DFT results

| compound | space group | case | functional | remark | result |
|---|---|---|---|---|---|
| TiNbCuAl5 | P4/mmm, #123 | -2% biaxial strain in the (001) plane | DFT (r2SCAN) | - | density of states N(E) averaged over approximately EF ± 0.2 eV 0.591 states/eV per atom; elastic strain energy 11.68 meV per atom; ⟨σ∥⟩ (tension positive) -6.438 GPa |
| GeSiCSn | R3m, #160 | -1% uniaxial strain along [0001] | DFT (PBEsol) | - | unit-cell edge length a 3.731 Å; c 18.18 Å; crystal density 5.262 g/cm³; mean nearest-neighbor separation 2.089 Å; minimum first-shell distance around Si 1.883 Å; maximum distance from Si to its first-shell neighbors 1.883 Å |
| L10 FePt | - | +1% biaxial strain in the (001) plane, other dimensions held | SevenNet-0 (machine-learned potential) | - | elastic strain energy 3.324 meV per atom; ⟨σ∥⟩ (tension positive) 3.821 GPa |
| ordered Ga0.25Al0.75N | Pm, #6 | +2% biaxial strain in the (010) plane | DFT (PBEsol) | - | electron effective mass m* 0.26 m_e |
| TaTiIr4 | F-43m | - | DFT (PBE) | - | density of states N(E) averaged over approximately EF ± 0.2 eV 1.342 states/eV per atom |
| GaAs | - | +1.5% biaxial strain in the (001) plane | MACE-MPA-0 (machine-learned potential) | - | lowest q = 0 optical phonon frequency ν_opt (minus sign if imaginary) 241.2 cm-1 |
| AuCuSn2 | Pmma | - | RPBE | - | density of states N(E) averaged over approximately EF ± 0.2 eV 0.372 states/eV per atom |
| ordered W0.25Mo0.75S2 | P-6m2, #187 | +1.5% uniaxial strain along [11-20] | PBE+D3(BJ) | - | V/N 17.5 Å³/atom |
| FeCoNi2 | C2/m, #12 | - | DFT (LDA) | - | net magnetic moment μ 1.25 μ_B/atom |
| ZrAg | R-3m, #166 | - | optB88-vdW | doubtful: it includes the strain energy of another functional's geometry | energy per atom referenced to the P4/nmm structure 204.8 meV per atom |
| Sn3S4Se2 | P-3m1, #164 | +1.5% biaxial strain in the (0001) plane, other dimensions held | PBE+D3(BJ) | - | electron effective mass m* 0.37 m_e |
| Nb5P6 | P6_3/mcm, #193 | - | SevenNet-l3i5 (machine-learned potential) | - | compression modulus 107 GPa |
| W2SnReS8 | P3m1, #156 | - | DFT (LDA) | - | density of states N(E) averaged over approximately EF ± 0.4 eV 0.282 states/eV per atom |
| PdNi3GeSi | Pmma, #51 | - | DFT (PBE) | - | maximum distance from Pd to its first-shell neighbors 2.815 Å |
| Mg3Zn4S2Se5 | R3m, #160 | - | PET-OMAD-S (machine-learned potential) | - | compression modulus 57 GPa |
| Cs4Mn3CoF12 | R-3m | - | PBE+U | - | V/N 17.8 Å³/atom |